Computed values

Formula  Symmetry  Case  Method  Remark  Highest zone-center phonon frequency [cm-1]
cubic perovskite calcium titanium oxide  -  at 3 GPa  DFT-PBEsol  without LO-TO splitting  611
MnFe<sub>2</sub>CoGe<sub>2</sub> (manganese iron cobalt germanide)  P3m1  -  MACE-MPA-0 (machine-learned potential)  without LO-TO splitting  263